1. pristine W(110), (cyclopentadienyl)tris(dimethylamido)hafnium adsorbed on a full inhibitor layer of C6H6 (bound by C6H6 → C6H5* + ½ H2; 2.7 per nm²), 1.48 nm² cell, gas at 10 Pa: transition-state theory on optB88-vdW//r2SCAN+rVV10 (remark: not checked against measurements; with estimated vibrations) log10 of the fractional coverage of physisorbed or chemisorbed intact molecules in equilibrium with the gas at 250 °C, not counting reactions -6.0